Computed values

Formula  Symmetry  System  Method  Remark  Result
NbP  I41md  (110) surface, 7.0 Å film  DFT-LDA  -  mean nearest-neighbour distance 2.436 angstrom; film thickness t from the outermost nuclear positions 5.910 angstrom; shortest nearest-neighbor distance 2.366 angstrom
ferroelectric LiNbO3  R3c  (11-20) surface, 7.8 Å film  DFT (PBE)  -  mean nearest-neighbour distance 1.879 angstrom; film thickness t from the outermost nuclear positions 8.140 angstrom; shortest nearest-neighbor distance 1.767 angstrom
InAuSb₂  R3m, no. 160  (112̄0) surface, t_film = 4.5 Å  DFT (PBE)  -  mean nearest-neighbour distance 2.686 angstrom; film thickness t from the outermost nuclear positions 3.276 angstrom; shortest nearest-neighbor distance 2.630 angstrom
HfNi₃  P6₃/mmc, no. 194  (0001) surface, t_film = 8.6 Å  DFT (PBE)  -  mean nearest-neighbour distance 2.547 angstrom; film thickness t from the outermost nuclear positions 6.340 angstrom; shortest nearest-neighbor distance 2.493 angstrom
chalcopyrite CuGaSe2  I-42d  (110) surface, 4.0 Å film  DFT (PBEsol)  -  mean nearest-neighbour distance 2.339 angstrom; film thickness t from the outermost nuclear positions 2.803 angstrom; shortest nearest-neighbor distance 2.317 angstrom
Fe₂Co  Fmmm, no. 69  (010) surface, t_film = 9.9 Å  DFT (PBEsol)  -  mean nearest-neighbour distance 2.395 angstrom; film thickness t from the outermost nuclear positions 7.983 angstrom; shortest nearest-neighbor distance 2.345 angstrom
WC-type ZrS  P-6m2  (11-20) surface, 8.6 Å film  DFT (PBE)  -  mean nearest-neighbour distance 2.587 angstrom; film thickness t from the outermost nuclear positions 7.057 angstrom; shortest nearest-neighbor distance 2.559 angstrom
orthorhombic PtSi  Pnma  (010) surface, 3.6 Å film  DFT (PBEsol)  -  mean nearest-neighbour distance 2.429 angstrom; film thickness t from the outermost nuclear positions 2.656 angstrom; shortest nearest-neighbor distance 2.429 angstrom
copper  Fm3̄m, no. 225  (110) surface, t_film = 6.3 Å  DFT (PBEsol)  -  mean nearest-neighbour distance 2.453 angstrom; film thickness t from the outermost nuclear positions 4.890 angstrom; shortest nearest-neighbor distance 2.445 angstrom
GaAl₄PAs₄  R3m, no. 160  (112̄0) surface, t_film = 4.0 Å  DFT (PBE)  -  mean nearest-neighbour distance 2.387 angstrom; film thickness t from the outermost nuclear positions 2.559 angstrom; shortest nearest-neighbor distance 2.303 angstrom
yttrium oxide iodide  P4/nmm, no. 129  2D form, 3 ML  PBE+D3(BJ)  -  mean nearest-neighbour distance 2.613 angstrom; geometric thickness (center to center of the outermost atoms) 24.26 angstrom; average spacing between neighboring layers 9.131 angstrom
LiPt  P6̄m2, no. 187  (112̄0) surface, t_film = 8.3 Å  DFT (PBE)  -  mean nearest-neighbour distance 2.606 angstrom; film thickness t from the outermost nuclear positions 7.625 angstrom; shortest nearest-neighbor distance 2.524 angstrom
ZrPtSi  F-43m  (110) surface, 8.7 Å film  DFT (PBE)  -  mean nearest-neighbour distance 2.551 angstrom; film thickness t from the outermost nuclear positions 6.627 angstrom; shortest nearest-neighbor distance 2.454 angstrom
GaAlNP  P3m1  (11-20) surface, 5.3 Å film  DFT (PBE)  -  mean nearest-neighbour distance 1.985 angstrom; film thickness t from the outermost nuclear positions 4.337 angstrom; shortest nearest-neighbor distance 1.808 angstrom
IrMoO5  Amm2  (010) surface, 9.8 Å film  DFT (PBE)  -  mean nearest-neighbour distance 1.881 angstrom; film thickness t from the outermost nuclear positions 8.821 angstrom; shortest nearest-neighbor distance 1.771 angstrom
RhPt  P4/mmm  (101) surface, 6.8 Å film  DFT (PBE)  -  mean nearest-neighbour distance 2.719 angstrom; film thickness t from the outermost nuclear positions 4.507 angstrom; shortest nearest-neighbor distance 2.702 angstrom
hexagonal tantalum disilicide  -  (0001) surface, t_film = 8.7 Å  DFT (PBEsol)  -  mean nearest-neighbour distance 2.577 angstrom; film thickness t from the outermost nuclear positions 6.716 angstrom; shortest nearest-neighbor distance 2.529 angstrom
ordered NaCl₀.₆I₀.₄  C2/m, no. 12  (100) surface, t_film = 6.1 Å  DFT (PBE)  -  mean nearest-neighbour distance 2.689 angstrom; film thickness t from the outermost nuclear positions 4.345 angstrom; shortest nearest-neighbor distance 2.605 angstrom
Mg4InSb  R-3m  (11-20) surface, 4.8 Å film  DFT (PBEsol)  -  mean nearest-neighbour distance 2.817 angstrom; film thickness t from the outermost nuclear positions 2.819 angstrom; shortest nearest-neighbor distance 2.761 angstrom
AlB₂N₃  -  2D form  DFT (PBEsol)  -  mean nearest-neighbour distance 1.516 angstrom; geometric thickness (center to center of the outermost atoms) 0.000 angstrom; a-axis length 4.686 angstrom; mean B–neighbor distance (3 nearest neighbors) 1.462 angstrom; mean Al–neighbor distance (3 nearest neighbors) 1.789 angstrom
SbVC₂  R3m, no. 160  2D form, 1L nanosheet  PBE+D3(BJ)  -  mean nearest-neighbour distance 2.000 angstrom; geometric thickness (center to center of the outermost atoms) 3.417 angstrom; a-axis length 3.279 angstrom
dipotassium sulfide  Fm3̄m, no. 225  (111) surface, t_film = 8.6 Å  r2SCAN meta-GGA  -  mean nearest-neighbour distance 3.203 angstrom; film thickness t from the outermost nuclear positions 6.388 angstrom; shortest nearest-neighbor distance 3.198 angstrom
TiZr  Pmmn  (100) surface, 7.6 Å film  DFT (PBEsol)  -  mean nearest-neighbour distance 2.839 angstrom; film thickness t from the outermost nuclear positions 6.096 angstrom; shortest nearest-neighbor distance 2.742 angstrom
ordered NiGe₀.₅Si₀.₅  P2₁/m, no. 11  (010) surface, t_film = 6.8 Å  DFT (PBEsol)  -  mean nearest-neighbour distance 2.269 angstrom; film thickness t from the outermost nuclear positions 5.322 angstrom; shortest nearest-neighbor distance 2.241 angstrom
cubic SrF2  Fm-3m  (311) surface, 10.4 Å film  DFT (PBEsol)  -  mean nearest-neighbour distance 2.356 angstrom; film thickness t from the outermost nuclear positions 9.398 angstrom; shortest nearest-neighbor distance 2.244 angstrom
ordered Sn₀.₅Ge₀.₅O₂  P4̄2₁m, no. 113  (001) surface, t_film = 12.2 Å  DFT (PBEsol)  -  mean nearest-neighbour distance 1.936 angstrom; film thickness t from the outermost nuclear positions 10.82 angstrom; shortest nearest-neighbor distance 1.878 angstrom
TiMoTe₄  Pmn2₁, no. 31  2D form, 2 ML  r2SCAN+D3(BJ)  -  mean nearest-neighbour distance 2.733 angstrom; geometric thickness (center to center of the outermost atoms) 10.80 angstrom; average spacing between neighboring layers 6.712 angstrom
Li₄AgCuSb₂  R3m, no. 160  (112̄0) surface, t_film = 6.9 Å  DFT (PBE)  -  mean nearest-neighbour distance 2.642 angstrom; film thickness t from the outermost nuclear positions 5.132 angstrom; shortest nearest-neighbor distance 2.484 angstrom
cobalt monoaluminide  R3̄m, no. 166  (101̄0) surface, t_film = 6.2 Å  DFT (PBEsol)  -  mean nearest-neighbour distance 2.405 angstrom; film thickness t from the outermost nuclear positions 5.085 angstrom; shortest nearest-neighbor distance 2.392 angstrom
Hf₂CN  P3̄m1, no. 164  (101̄0) surface, t_film = 5.5 Å  DFT (PBEsol)  -  mean nearest-neighbour distance 2.186 angstrom; film thickness t from the outermost nuclear positions 4.103 angstrom; shortest nearest-neighbor distance 2.162 angstrom
ordered Sn₀.₅Ge₀.₅Te  Cm, no. 8  (010) surface, t_film = 8.5 Å  DFT-LDA  doubtful  mean nearest-neighbour distance 2.807 angstrom
NiAs-type IrSn  P6₃/mmc, no. 194  (112̄0) surface, t_film = 6.1 Å  DFT (PBE)  -  mean nearest-neighbour distance 2.651 angstrom; film thickness t from the outermost nuclear positions 4.024 angstrom; shortest nearest-neighbor distance 2.636 angstrom